Calculated properties

- hexagonal Ba5CdAl5 (No. 187): r²SCAN principal plasma energy ratio ħω_p,mid/ħω_p,max 1, solar-weighted absorptance of a planar surface 47 %, daylight transmittance at a film thickness of 10 nm 31 %, quasi-static Q_LSPR (−ε1/ε2) at 800 nm 0.052, R at 800 nm 55 %, reflectance difference between polarizations at 800 nm 3 points
- beta-magnesium molybdate: the Bethe-Salpeter equation (on r2SCAN's bands) S1 exciton binding energy (BSE) 2.436 eV, offset above S1 of the lowest singlet exciton that is not optically dark 212 meV, exciton singlet–triplet splitting 543.1 meV
- rock-salt titanium(IV) carbide (No. 225): r²SCAN unscreened plasma frequency ωp from the r²SCAN functional 3.82 eV, r2SCAN resistivity of a square wire of width 8 nm at 300 K 31.8 uOhm cm, r2SCAN electron-phonon resistivity at 77 K in the Ziman approximation 0.40 uOhm cm, τ_Drude (300 K, r2SCAN) 28.7 fs, phonon-limited temperature coefficient of resistivity α (r2SCAN, 300 K) 0.557 % per K, ratio of the largest to the smallest principal resistivity 1.00
- orthorhombic Gd2Au3In5 (No. 36): r²SCAN (remark: the magnetic order is undecided) total magnetic moment per atom 0.01 Bohr magnetons per atom
- tetragonal strontium squarate (SrC4O4) (No. 140): r²SCAN shear modulus μ 30 GPa, Young modulus 77 GPa
- orthorhombic tetraindium triselenide (In4Se3) (No. 58), temperature: 300, bands: hse06, carriers: holes, doping: 19: strained cells' levels (r2SCAN, without spin-orbit coupling) deformation potential constant for holes 2.6 eV
- cubic ordered In0.25Al0.75P (No. 215), temperature: 300, grain: 20: Boltzmann equation in PET-MAD, on a structure that the potential relaxed and DFT didn't directionally averaged lattice contribution to the thermal conductivity at 300 K (MLFF + BTE) 32.99 W m⁻¹ K⁻¹, lattice thermal conductivity along the most conductive direction at 300 K from the Boltzmann transport equation with a machine-learned potential 32.99 W m⁻¹ K⁻¹, lowest directional lattice thermal conductivity at 300 K from the Boltzmann transport equation with a machine-learning interatomic potential 32.99 W m⁻¹ K⁻¹, lattice thermal conductivity anisotropy ratio κ_max/κ_min at 300 K (BTE, machine-learned potential) 1.00, directionally averaged lattice thermal conductivity κL of the isotopically pure crystal at 300 K from the phonon BTE with an ML potential 33.08 W m⁻¹ K⁻¹, phonon ⟨Γ/ω⟩ at 300 K (MLIP, BTE) 0.44 %
- monoclinic ordered CdGeAs0.5P1.5 (No. 5): r2SCAN's bands fitted to HSE06's (with spin-orbit coupling) band-gap energy of the bands employed, from HSE06 with spin-orbit coupling (SOC) 1.34 eV
- orthorhombic YAlC (No. 63): r²SCAN principal plasma energy ratio ħω_p,mid/ħω_p,max 0.74, solar-weighted absorptance of a planar surface 57 %, daylight transmittance at a film thickness of 10 nm 33 %, quasi-static Q_LSPR (−ε1/ε2) at 633 nm 0.00, R at 633 nm 40 %, reflectance difference between polarizations at 633 nm 4 points
- NdNi2Si2 (I4/mmm): r2SCAN+rVV10 shear modulus μ 77 GPa, Young modulus 196 GPa
- triclinic Sr3Ga3N5 (No. 2): r²SCAN theoretical energy gap 1.88 eV
- Sr(OH)I (Pnma): r²SCAN splitting between the lowest and next conduction bands at the conduction band minimum 0.43 eV, minimum VB1–VB2 splitting over states near the VBM 0.00 eV, lowest hole effective mass in any crystal direction 0.41 m0, largest principal effective mass of holes 10.13 m0, absolute VBM offset between spin channels 0.00 eV, separation ΔE between the top valence band and the next lower band at the hole band edge 0.07 eV
- defect chalcopyrite zinc indium telluride: r²SCAN ρ 5.56 g/cm^3, ΔE vs. competing phases -16 meV atom⁻¹, crystal binding energy relative to isolated atoms 2.70 eV atom⁻¹; vs observed: density = 5.83 g/cm³ (defect chalcopyrite)
- trigonal InAl2F9 (No. 165), temperature: 300, grain: 20: Boltzmann equation in r2SCAN directionally averaged lattice thermal conductivity κL at 300 K from the r2SCAN phonon BTE 4.93 W m⁻¹ K⁻¹, minimum principal component of κph(300 K) from the BTE at the r²SCAN level 4.02 W m⁻¹ K⁻¹, max/min LTC anisotropy at 300 K (DFT-r2SCAN + BTE) 1.68, mean relative spectral width of the phonon modes at 300 K from Boltzmann transport theory at the r²SCAN level 1.94 %, proportion of κL due to wave-like phonon tunnelling at 300 K (Boltzmann equation, r2SCAN) 10.88 %, r²SCAN κl,avg at T = 300 K and grain size d = 20 nm 2.51 W m⁻¹ K⁻¹
- cubic In5Se8 (No. 216): Meep, on r2SCAN+rVV10 extinction ratio of the wire grid at 365 nm 13.2 dB, wire-grid polarizer transmittance at 365 nm 77 %
- rhombohedral HfNbC2 (No. 166), wavelength: 633, thickness: 10: r2SCAN, from the optical spectrum Drude plasma energy ħω_p 5.85 eV
- orthorhombic SrY2S4 (No. 62): r²SCAN r2SCAN phonon thermal conductivity κph in the direction of best heat conduction at 300 K 3.98 W m⁻¹ K⁻¹
- hexagonal CaCu5 (No. 191): PBEsol resistivity ρ at 300 K 5.3 uOhm cm
- MgZn4Te5 (I-4): r2SCAN+rVV10 formation energy -0.62 eV atom⁻¹
- trigonal Ni2ZnSi2 (11-20) surface (No. 164), non-spin-polarized: r²SCAN workfunction 4.91 eV
- CuPt-ordered GaAs0.5P0.5: strained cells' levels (r2SCAN, without spin-orbit coupling) deformation potential constant E1 for electrons 6.5 eV
- tetragonal PrBi2O4Br (No. 123): the Bethe-Salpeter equation for an X-ray absorption spectrum (on r2SCAN's bands) Bethe–Salpeter O 1s photoabsorption cross section at the lowest-energy peak 2.09 Mb
- MnFe2Sn3 (Cmmm): r2SCAN, with independent particles k (film, λ = 365 nm) 2.02, 365 nm refractive index (RI) of the film 2.42
- double perovskite barium nickel tungstate: HSE06 (remark: without scattering by spins) lattice contribution to the a-axis thermal conductivity at 300 K (HSE06 + BTE) 5.62 W m⁻¹ K⁻¹, κ_lat along the b axis at 300 K from the phonon Boltzmann equation in HSE06 5.62 W m⁻¹ K⁻¹, BTE-predicted c-direction phonon thermal conductivity κph at 300 K in HSE06 5.62 W m⁻¹ K⁻¹, directionally averaged lattice thermal conductivity κL of the isotopically pure crystal at 300 K from the HSE06 phonon BTE 5.66 W m⁻¹ K⁻¹, lattice contribution to the thermal conductivity at 300 K, maximum over all directions (Boltzmann transport, HSE06) 5.62 W m⁻¹ K⁻¹
- monoclinic RbAg2Sc3Te6 (No. 12): HSE06 theoretical energy gap 1.08 eV
- tetragonal YNi4Ge2 (201) surface (No. 136), non-spin-polarized: r²SCAN surface energy 1.64 J m-2
- rhombohedral CaCd(CO3)2 (10-17) surface (No. 148): r²SCAN surface energy 0.60 J m-2
- monoclinic In2Te2S (No. 9): derived from AMSET without the carriers' screening of phonons (r2SCAN's bands fitted to HSE06's, with spin-orbit coupling), and from the phonons' Boltzmann equation (r2SCAN+rVV10) peak p-type ZT at 600 K with the lattice thermal conductivity scaled from 300 K 0.295
- orthorhombic LaFeO3 (Pnma), j: 1.3, double counting: following, bands: pbesol, kelvin: 600, wavelength: 633: PBEsol+DMFT at 600 K with J = 1.3 eV and no U on the anions, paramagnetic, at long wavelengths zero-frequency electronic refractive index n(0) within DMFT 2.13
- InSe3 (P1): HSE06 theoretical energy gap 1.28 eV
- orthorhombic Ag3TiTe4 (No. 65): r2SCAN+rVV10 ρ 7.45 g/cm^3, ΔE vs. competing phases 108 meV atom⁻¹, crystal binding energy relative to isolated atoms 3.30 eV atom⁻¹, N(EF) 0.36 per eV per atom
- orthorhombic SrCa2Ti2O7 (No. 36): HSE06 cell volume per atom 12.2 Å³/atom